DFT results

* rhombohedral Li2PNO6 [R32], Mg atom occupying a Li lattice site, substitution level 1/8: PBE lattice parameter a 4.918 Å, c-axis lattice parameter 15.62 Å, average distance from the impurity site to the 6 nearest atoms 2.128 Å, volume change per atom -1.038 %
* monoclinic copper(I) chromite [C2/m], neutral vacancy on the Cu sublattice, 32-atom host supercell: PW91 (remark: doubtful: the moment doesn't fit the electron count, so bands are partly filled on this k-mesh) calculated largest energy gap near the Fermi level 1.262 eV, calculated HOMO-LUMO gap 0.000 eV; vs measured: undoped CuCrO2 (R-3m): band gap 3.2 eV
* monoclinic Sc2InGaAl2N6 [C2]: optB88-vdW mh* (harmonic average over directions) 0.546 m_0
* trigonal Ti2HfCN2 [P-3m1], neutral vacancy on the Hf sublattice, 24-atom host supercell: r2SCAN DOS near EF (about ±0.4 eV) 0.210 states/eV per atom
* hexagonal WMo3Se8 [P-6m2], neutral vacancy on the Mo sublattice (site 1 of 2), 36-atom host supercell: r2SCAN+D3(BJ) (remark: doubtful: the moment doesn't fit the electron count, so bands are partly filled on this k-mesh) cell spin magnetic moment 0.678 Bohr magnetons, largest local magnetic moment (spin contribution) 0.084 Bohr magnetons
* wurtzite indium(III) antimonide, (10-10) surface plane, thickness t = 16.2 Å: WC (remark: doubtful: it includes the strain energy of another functional's geometry) surface formation energy 0.4 J m-2
* rhombohedral RhCo [R-3m], (10-10) surface plane, thickness t = 4.5 Å: PBEsol magnetization M 1.2 μB per atom
* rhombohedral Y2ScInN4 [R-3m], Hf atom occupying a Sc lattice site, substitution level 1/4: PBEsol (remark: doubtful) substitutional energy -0.5 eV
* triclinic GaAl5P4Sb2 [P1], S atom occupying a P lattice site (site 4 of 4), substitution level 1/8: r2SCAN lattice parameter a 4.040 Å, lattice constant b 6.577 Å, c-axis lattice parameter 10.70 Å, average distance from the impurity site to the 4 nearest atoms 2.490 Å, volume change per atom 0.369 %
* orthorhombic ZrNb2 [Fmmm]: PBE (remark: without LO-TO splitting) top zone-centre optical mode 190 1/cm
* alpha-cristobalite SiO2 [P41212], (001) surface, 5.3 Å film: Vashishta (force field) surface formation energy 0.3 J m-2; vs measured: SiO2 (amorphous): mean surface energy 0.259 J/m² (296 K, surface in air, HF solution calorimetry)
* CrSiTe3 [R-3], sheet, 2 layers: LDA EA 4.8 eV
* trigonal CaBe2CS [P3m1], (11-20) surface plane, thickness t = 3.4 Å: HSE06@PBE calculated band gap Eg 1.8 eV
* WMoTe3S, 2D sheet: optB88-vdW E_mix (reference: WMoTe4 and WMoS4 sheets of the same type) -10.10 meV per atom
* monoclinic Al2NiAg [P2/m]: SevenNet-0 (machine-learned potential) atomic volume 15 Å³/atom
* monoclinic TiTaAl2 [C2/m], neutral vacancy on the Ti sublattice (next to 8 Al, 2 Ta and 2 Ti), supercell size: 36 atoms, reference: pure elements: PET-OMat-S (machine-learned potential) ΔEf 2.0 eV
* tetragonal AgCuIn4 [I422], Ni atom occupying an Ag lattice site, substitution level 1/4: PBE DOS near EF (about ±0.4 eV) 0.412 states/eV per atom
* monoclinic SnPtSe4 [C2/m], 2D sheet, 2-layer-thick film: r2SCAN+rVV10 EA 4.9 eV
* FeCoNi [C2/m], (100) surface, 17.8 Å film: MEAM (force field) surface formation energy 1.8 J m-2
* rhombohedral NaKCl2 [R-3m], (11-20) surface plane, thickness t = 8.5 Å: PET-OMat-S (machine-learned potential) surface formation energy 0.2 J m-2
* C15 HfZn2 [Fd-3m], neutral vacancy on the Hf sublattice, 24-atom host supercell: PBE (remark: doubtful: the average over energy may be far from the value at the Fermi level itself, and can even change the other way) DOS near EF (about ±0.4 eV) 0.724 states/eV per atom
* NiSi2 [Fm-3m], (111) surface, 18.9 Å film: PBE mean distance to the closest neighbouring atom 2.341 Å, slab thickness between the outermost nuclei 17.05 Å, shortest interatomic distance 2.315 Å
* MoCoSi [F-43m]: LAK largest local magnetic moment (spin contribution) 0.504 Bohr magnetons
* trigonal GaAlBi2 [P3m1]: optB88-vdW (remark: doubtful) DOS near EF (about ±0.2 eV) 0.041 states/eV per atom
* rhombohedral Zr3Si3N8 [R3], neutral F interstitial defect, 28-atom host supercell: PBEsol cell spin magnetic moment 1 Bohr magnetons, largest local magnetic moment (spin contribution) 0.197 Bohr magnetons
* monoclinic YScAlN3 [C2/c]: r2SCAN electron band mass 0.34 m_0
* ZrSnS4 [P3m1], Al substituting for Sn, 1 in 4: PBE+D3(BJ) calculated largest energy gap near the Fermi level 0.478 eV, calculated HOMO-LUMO gap 0.000 eV
* rhombohedral InAlAsSb [R3m], (11-20) surface plane, thickness t = 4.4 Å: HSE06 EA 3.4 eV
* SrAg2Ge2 [I4/mmm], neutral Ag-on-Sr antisite, 25-atom cell, from the pure elements: AM05 (remark: doubtful: it includes the strain energy of another functional's geometry) ΔEf 3.8 eV
* Ti [Fm-3m]: PBEsol DOS near EF (about ±0.2 eV) 1.647 states/eV per atom, Fermi velocity averaged over the Fermi surface 3.575 10⁵ m/s
* ZrTiO4 [P21]: PBE lattice parameter a 5.030 Å, lattice constant b 5.090 Å, c-axis lattice parameter 5.216 Å
* In3NPSb [P3m1], neutral P-on-Sb antisite, 24-atom cell: PBEsol DOS near EF (about ±0.4 eV) 0.192 states/eV per atom